Within r²SCAN+rVV10, Mo ad-cluster of 4 atoms on Rh(111) (lowest-energy isomer identified, without surface reaction) (remark: this method missed its lab check; rests on an intact structure that is metastable against reacting with the surface; the slab's magnetism may be an artefact) is found to have an energy gain per atom on clustering of isolated adatoms (positive if clustering is favourable) of 0.38 eV, a single-atom removal energy, referenced to an isolated adatom on the surface of 0.52 eV, an E/atom above the bulk metal of 1.08 eV, an average energy per atom needed to remove all atoms of the cluster from the surface to vacuum as free atoms of 4.91 eV and an energy required to break up into separate 2- and 2-atom clusters on the surface of 1.50 eV.
arsenic-doped germanium (Fd-3m) with a substitutional dopant concentration of 8.1×10²⁰ cm⁻³ (1.85 at.%) (periodic charge-neutral doping, pristine r2SCAN lattice constants, SOC not included, using the L-valley conduction band edge) was studied in r2SCAN (remark: not checked against measurements), where its penetration of the Fermi level into the rigid conduction band of the undoped host filled with as many electrons equals 0.436 eV and its DOS(E_F) of the pristine host under equivalent rigid-band electron doping equals 5e+21 per eV per cm³.
The reaction In(CH3)2* + F* + CH4(g) → In(CH3)3* + HF(g) at a top In atom (originally bonded to 3 O and 3 F) on bixbyite-structure In2O3(111) fluorinated to 3.4 F per nm² (periodic surface cell, 1.78 nm² in area) was studied in RPBE//r²SCAN+rVV10 (remark: not checked against measurements; a state may be metastable), where its ligand uptake energy (negative = exothermic) equals 2.14 eV.
The etch step *In + *OH + HF(g) + H2O(g) → *In-F + H2O(g) + H2O(g) (HF turning OH into H2O, with H2O as the proton's relay, with its F going to In) on amorphous InGaZnO4 with 6.9 OH per nm² (1.16 nm² cell) was studied in ωB97M-V//r²SCAN+rVV10 (remark: not checked against measurements; a barrierless path may exist; a higher saddle may lie on the way; one patch of a glass that a learned potential made; the saddle covers only a later part of the step; the surface is metastable, as it has a lower form), where its activation barrier relative to the adsorbed state equals 0.16 eV, its E_TS relative to the separated reactants equals -1.39 eV and its E_a,overall (largest rise from any state to a later one, incl. desorption) equals 1.16 eV.
the gas-phase reaction SiF3I → SiF3 + I was studied in CCSD(T)//PBE0-D3(BJ), where its bond dissociation enthalpy at 298 K equals 328.5 kJ mol⁻¹.
Within B2GP-PLYP-D3(BJ)//ωB97X-D3(BJ), gaseous RhF3 (name: rhodium trifluoride) (remark: not checked against measurements; a ground state's spin is unsure; an electronic state is unsure) is found to have a vertical detachment energy of the anion of 4.01 eV.
CaAg2Ge2 (I4/mmm) was studied in r2SCAN (remark: not checked against measurements), where its a-axis ρ₀λ figure of merit in the constant-mean-free-path approximation equals 18.7 ×10⁻¹⁶ Ω m², its ρλ along the c axis at constant λ equals 11.9 ×10⁻¹⁶ Ω m² and its directionally averaged resistivity–mean free path product, constant-λ approximation equals 15.7 ×10⁻¹⁶ Ω m².
The band of the rock of SiH3 bonded to Si (mixed with the antisymmetric Si-C stretch of C bonded to four Si; rock of SiH2 bonded to C and Si; the higher in wavenumber of 2 such; one mode per cell) at the reacting site after the step Si2H6(g) → Si2H5* + H* (at the two atoms of one dimer (bare Si and bare C)) on clean Si(001)-2×1 (2.4 nm² cell) was studied in r²SCAN+rVV10 (remark: the product may have lower forms; less sure, as it couples to atoms that were held), where its harmonic vibrational frequency equals 527 cm^-1 and its harmonic frequency ω of the deuterated analog (D for H) equals 424 cm^-1.